Formula  System  Method  Electron affinity [eV]  experiment
2H ε-GaSe  two-dimensional structure, number of layers: 2  HSE06@PBE  3.63  GaSe (phase not stated): electron affinity 3.35 eV
MnZnCl$_{4}$  two-dimensional structure  PBE  4.48  -